Simulation summary

low-density amorphous InGaZnO4 (5.53 g/cm³), Ga atom (bonded to 5 O at 1.85 to 2.14 Å), pristine structure from quench run 3 / HSE06 on r2SCAN geometries (remark: such values missed their lab check; a learned potential made the glass) / nuclear quadrupole coupling constant C_Q of ⁷¹Ga: 11.0 MHz
CH3O adsorbed on the Ir(211) surface / optB88-vdW//rev-vdW-DF2 (remark: the same calculation in rev-vdW-DF2 missed its lab check) / formation energy referenced to gas-phase CH4, H2O and H2: 0.18 eV
polar o-HfO2 with 18.8% of the cations replaced by Sn, at zero stress, single quasirandom Hf26Sn6O64 supercell without domain walls, tensor axes: 1 long axis, 3 along P (P = 0 in fluorite) / LDA (remark: not checked against measurements) / effective piezoelectric coefficient d33,f of a clamped film along c: -5.28 pm/V
rhombohedral LAO, sodium interstitial, at the energy minimum of the migration path / GGA-PBEsol (remark: rough, as the host's stress is far from linear; not checked against measurements) / relaxation volume in charge state +1 with the Fermi level at the valence band maximum: 16.1 Å³ / relaxation volume for q = +1, E_F at the CBM: 14.9 Å³
polar orthorhombic HfO2 (space group Pca2_1) with 6.25% of the cations replaced by Sc and 6.25% by Ta, unstressed, disorder represented by a single Hf28Sc2Ta2O64 quasirandom cell / LDA (remark: not checked against measurements) / lattice parameter a: 5.173 Å / b lattice parameter: 4.965 Å / cell length c: 4.988 Å
free-standing (001) slab of polar orthorhombic (Pca21) HfO2 with 6 cation layers, polar axis c, 1×2 cell, with 2 × (OH⁻ added on the positive face and H⁺ added on the negative face), doped with 1 Al for Hf and 1 F for O per 52 Å² cell, dopants in the outermost cation layer at the polarization's negative face / LDA on r2SCAN+rVV10 geometries (remark: the same calculation in r2SCAN+rVV10 missed its lab check) / Al segregation energy with respect to the middle of the slab (negative values favor segregation): -1.619 eV per Al
alpha-quartz germania (P3_121, #152), titanium interstitial / HSE (remark: a lower state may be missing; a further charge may be stable; this method missed its lab check) / most positive stable charge: 4 e / lowest stable charge state: 0.00 e
cyclo[C(C(CH2)2)CH(O)CHC(CH)CHCH] adsorbed on Ru(0001) / r2SCAN+rVV10//rev-vdW-DF2 (remark: the same calculation in rev-vdW-DF2 missed its lab check) / formation energy referenced to gas-phase CH4, H2O and H2: 9.07 eV
unpassivated silicon (100) in the p(2×2) tilted-dimer structure, C atom (in C5H7O; bonded to O and 2 C) of reacted acetylacetone (enol) (split into C5H7O (on Si) and OH (on Si)), θ = 0.85 nm⁻² / r2SCAN on r2SCAN+rVV10 geometries (remark: other products may be lower; less sure, as electrons probably drifted into a level that the hole pulls down) / Bader atomic charge q(C) in the core-hole final state, hole charge counted: -0.38 e / Bader electrons gained by the adsorbate upon core-hole creation (overestimates the charge transfer): 0.88
reaction SiN(C(CH3)(NCH3))(CH3)* → Me-amd* + Si* on Si-terminated NiSi2(111), Me-amd: N,N'-dimethylacetamidinate / optB88-vdW//rev-vdW-DF2 (remark: not checked against measurements) / ΔE of reaction with adsorbates at infinite separation: -0.40 eV
amorphous In-Zn oxide (In:Zn = 1:3), 12 non-hydroxyl O atoms (those within 4 Å of the defect) at interstitial H (charge -1; as a hydroxyl; nearest metals Zn at 2.4 Å, In at 2.5 Å, Zn at 2.6 Å, In at 2.6 Å and Zn at 2.8 Å) / r²SCAN (remark: not checked against measurements; a learned potential made the glass; metals trap two of the electrons, and in HSE06 such forms are almost never as stable as charge +1; includes a lasting rearrangement of the glass; without the cell's charged background, about 0.2 eV higher per unit of positive charge) / mean O 1s ΔBE (initial state, same atoms, defective minus defect-free): -0.07 eV
gallium nitride, lithium on the gallium site, total magnetic moment 2 μB for q = 0 and 1 μB for q = -1 / HISS / mass-weighted lattice relaxation ΔQ between the 0 and -1 charge states: 1.92 amu^½ Å / maximum ionic displacement between the 0 and -1 charge states: 0.19 Å
formation of [IrH(acac)I] from [Ir(acac)] and HI by gas-phase oxidative addition, acac: acetylacetonate / ωB97X-D3(BJ) / q_Hirshfeld(Ir) in the first reactant: 0.05 e / I–H bond length (reacting bond, second reactant): 1.61 Å / Mayer bond index for the I-H bond that reacts in the second reactant: 0.99 / q_Hirshfeld(I) in reactant 2: -0.06 e
AlCl4 surface species on a RuAl(100) slab with aluminum termination / rev-vdW-DF2 / minimum adsorbate–surface Al–Ru distance: 2.57 Å / nearest-neighbour distance from adsorbate Al to surface Al: 2.81 Å / minimum adsorbate–surface Cl–Al distance: 2.36 Å / longest Al-Cl bond length in the adsorbate: 2.39 Å
gaseous TaO(NH2), name: amidooxotantalum / ωB97M-V//ωB97X-D3(BJ) (remark: spin-contaminated) / spin multiplicity of the ground state: 1
SOCl2 adsorbate on non-crystalline HfO2 with an areal density of 6.7 OH groups per nm², non-dissociative adsorption, θ = 0.84 nm⁻² / r2SCAN+rVV10 (remark: not checked against measurements; one small patch, and a learned potential made the glass; at best metastable, as a reacted form is lower in r2SCAN+rVV10) / binding energy to the surface (negative if bound): -0.93 eV
wurtzite AlN (P63mc), N on Al's site, net spin 0 μB at charge 0 and 1 μB at charge -1, in a metastable form at charge -1 / r²SCAN (remark: a lower electronic state was found; such energies were too low in their lab check) / vertical PL energy, conduction band electron captured by the defect at q = 0: 0.40 eV / E_opt (vertical), electron photoionization to the conduction band from charge -1: 3.57 eV / classical (Franck-Condon) emission energy for radiative hole capture at charge -1: 1.33 eV / vertical photoionization energy for hole emission from charge state 0: 4.51 eV
fluorine substituting for oxygen in amorphous gallium zinc oxide with Ga:Zn = 1:5, oxygen position formerly bound to one gallium (1.84 Å) and three zinc atoms (1.96, 2.06, 2.15 Å) / HSE06 (relaxed in HSE06) (remark: a learned potential made the glass; not checked against measurements; one site in one model; the ion has left its site, so it's more like an interstitial near a neutral vacancy) / E_CBM - E(-/+): -0.07 eV
Mo(110)/a-SiO2/Mo(110) stack with 1.8 extra O atoms per nm², Mo atom (bonded to 2 O at 2.10 to 2.48 Å and 7 Mo at 2.67 to 3.19 Å; in the electrode's outer plane) in a stack / LAK ΔSCF on r2SCAN geometries (remark: atoms' shifts narrowly missed their lab check; one small model of the interface; the stack has a lower, rebuilt form) / E_B(Mo 3d5/2) relative to E_F, calibrated to one measured peak: 228.41 eV / ΔE_B(Mo 3d) relative to the mean line inside the electrode: 0.29 eV
substitutional Hf on one Si site 4.4 Å below the Si-terminated (112) surface of tetragonal WSi2 / r2SCAN+rVV10 on rescaled rev-vdW-DF2 geometries (remark: the same calculation in rev-vdW-DF2 missed its lab check on pure metals) / substitution energy of Hf for Si relative to bulk Hf and bulk Si: 1.28 eV
bare amorphous Al2O3, MoCl5 adsorbed, 1.11 nm² cell / transition-state theory on optB88-vdW//r2SCAN+rVV10 (remark: not checked against measurements; one patch of a glass that a learned potential made; the adsorbed molecule has a nearly broken bond) / molecular desorption activation energy from the local Arrhenius slope at 250 °C: 2.61 eV / log10 k_des (k_des in s⁻¹) for desorption of the intact molecule at 150 °C: -13.1 / log10 k_des (k_des in s⁻¹) for desorption of the intact molecule at 250 °C: -7.1 / log10 k_des (k_des in s⁻¹) for desorption of the intact molecule at 350 °C: -3.1 / log10 k_des (k_des in s⁻¹) for desorption of the intact molecule at 450 °C: -0.2
amorphous SiO2 with 4.1 OH per nm², carrying the product of O-H* + RuCp2 → O-Ru(C5H5)* + CpH, reaction Ru(C5H5)* + H2 → RuH(C5H5)* + H* (with that H on an atom that held the fragment), cell footprint 1.45 nm² / ωB97M-V//r2SCAN+rVV10 (remark: not checked against measurements; one patch of a glass that a learned potential made; the precursor's own reaction is doubtful; the slab has a lower form) / transition-state energy relative to the adsorbed state: 1.03 eV / TS energy relative to separated reactants: 0.63 eV / reaction energy from the separated reactants to the adsorbed products: 0.44 eV
epsilon-Cu3Sn (Pmmn), with the a axis shorter than b / LAK (remark: not checked against measurements) / areal ballistic conductance for transport normal to the (001) plane: 0.732 ×10¹⁵ S/m² / areal ballistic conductance for transport normal to the (100) plane: 0.737 ×10¹⁵ S/m² / areal ballistic conductance for transport normal to the (010) plane: 0.804 ×10¹⁵ S/m² / areal ballistic conductance for transport normal to the (110) plane: 0.798 ×10¹⁵ S/m² / areal ballistic conductance for transport normal to the (101) plane: 0.779 ×10¹⁵ S/m² / areal ballistic conductance for transport normal to the (011) plane: 0.758 ×10¹⁵ S/m²
gas-phase reaction Zr(NHMe)4 → ZrH(NHMe)3 + HN=CH2 / transition-state theory on ωB97M(2)//ωB97M-V (remark: not checked against measurements; the saddle lies below the separated products) / log10 of the HPL rate constant k∞ in s⁻¹ at 200 °C: -6.7 / log10 of the HPL rate constant k∞ in s⁻¹ at 300 °C: -3.3 / log10 of the HPL rate constant k∞ in s⁻¹ at 400 °C: -0.9